Calculated properties

PtNiPb2O6 [R3]; r2SCAN-L (remark: not the ground state); density of states within about 0.4 eV of the Fermi level 0.290 states/eV per atom; spin polarisation near the Fermi level -16.95 %; largest spin moment on one atom 1.534 μB
tetragonal Ga1 Ni2 Ti1 [P4/mmm, no. 123], neutral Ni on the Ti site (Ni$_{Ti}$), 32-atom cell; vdW-DF2; density of states within about 0.4 eV of the Fermi level 0.766 states/eV per atom
Ba2Ti5O9 [P4/mmm], Sr substituting for Ba, 1 in 4; DFT-PBEsol; density of states within about 0.4 eV of the Fermi level 0.332 states/eV per atom
rhombohedral Cu1 Se1 Y2 [R-3m, no. 166], neutral Cu vacancy (V$_{Cu}$), 28-atom cell; DFT-PBEsol; density of states within about 0.4 eV of the Fermi level 0.746 states/eV per atom
trigonal Al6 Au3 Co1 [P3m1, no. 156], Cd at the Au position (Cd$_{Au}$) (next to 7 Al), 1 in 12; optB88-vdW; density of states within about 0.4 eV of the Fermi level 0.263 states/eV per atom
tetragonal Ca1 In7 Ir2 [I4/mmm, no. 139], neutral In vacancy (V$_{In}$) (12-fold site), 30-atom cell; r2SCAN+rVV10; density of states within about 0.4 eV of the Fermi level 0.503 states/eV per atom
tetragonal Ca3 La1 Pd4 [P4/mmm, no. 123], Ba at the La position (Ba$_{La}$), 1 in 4; DFT-HSE06 (remark: doubtful); density of states within about 0.4 eV of the Fermi level 0.287 states/eV per atom
trigonal Si3 Zr5 [P-31m, no. 162]; r2SCAN+SOC; density of states within about 0.4 eV of the Fermi level 0.478 states/eV per atom
Ti8Si2C3N3 [P-3m1]; SCAN; density of states within about 0.4 eV of the Fermi level 0.307 states/eV per atom
NbPd2Al [P4/mmm], neutral Nb-on-Pd antisite, 32-atom cell; DFT-PBEsol; density of states within about 0.4 eV of the Fermi level 0.612 states/eV per atom
tetragonal Ag1 Au1 Ti4 [P4/mmm, no. 123], neutral Ti vacancy (V$_{Ti}$) (next to 4 Ag and 8 Ti), 24-atom cell; DFT-PBEsol; density of states within about 0.4 eV of the Fermi level 0.865 states/eV per atom
Cu2InMnSe4 [I-42m], Ni substituting for Mn, 1 in 4; r2SCAN+rVV10; density of states within about 0.4 eV of the Fermi level 0.439 states/eV per atom; spin polarisation near the Fermi level 29.83 %; net spin moment of the cell 14.85 μB; largest spin moment on one atom 4.275 μB
C14 Laves phase BaMg$_{2}$; DFT-r2SCAN; density of states within about 0.4 eV of the Fermi level 0.792 states/eV per atom
rhombohedral Ba2 Ga1 Ge1 Pt6 [R-3m, no. 166], K at the Ba position (K$_{Ba}$), 1 in 6; DFT-PBEsol; density of states within about 0.4 eV of the Fermi level 0.362 states/eV per atom
monteponite (CdO), Lu at the Cd position (Lu$_{Cd}$), 25% Lu; HSEsol; density of states within about 0.4 eV of the Fermi level 0.084 states/eV per atom
tetragonal Co9 Gd1 Si2 [I4$_{1}$/amd, no. 141], Fe at the Co position (Fe$_{Co}$) (12-fold site), 1 in 18; DFT-PBEsol; density of states within about 0.4 eV of the Fermi level 1.167 states/eV per atom; spin polarisation near the Fermi level -38.58 %; net spin moment of the cell 33.17 μB; largest spin moment on one atom 6.852 μB